Computed values

| compound | symmetry | case | theory | result |
|---|---|---|---|---|
| Ti2Nb4CN5 | P3m1 | - | r²SCAN | ρ 7.143 g/cc; nearest-neighbor distance averaged over all atoms 2.194 Å; unit-cell parameter a 2.955 Å; unit-cell parameter c 16.89 Å; mean Nb-site bond distance (CN = 6) 2.223 Å |
| HfMo2Se5Te | Cm | - | r2SCAN+SOC | density of electronic states g(E) within roughly 0.2 eV on either side of the Fermi level 0.215 states/eV per atom |
| Hf3MoW2N6 | R32 | - | r²SCAN | ρ 11.91 g/cc; nearest-neighbor distance averaged over all atoms 2.089 Å; unit-cell parameter a 6.294 Å; unit-cell parameter c 13.20 Å; W–neighbour distance averaged over the 5 closest atoms 2.110 Å; Mo–neighbour distance averaged over the 5 closest atoms 2.199 Å |
| Ta3Mo5 | Fmmm | - | PET-MAD-S 1.6 (machine-learned potential) | V/N 16.5 A^3/atom |
| AlSiCN | P3m1 | (11-20)-plane biaxial strain: +1.5% | PET-OMAD-S+D3(BJ) (machine-learned potential) | V/N 10.5 A^3/atom |
| Ba2SrNa | P4mm | - | r²SCAN | bulk resistivity × MFP, c direction 63.09 10⁻¹⁶ Ω m² |
| VSnO4 | I4_1md | - | HSEsol | magnetic moment 0.17 μ_B/atom |
| Y2Sc6C | Fm-3m | on the lattice of Y2Sc6O | r²SCAN | density of electronic states g(E) within roughly 0.2 eV on either side of the Fermi level 1.614 states/eV per atom |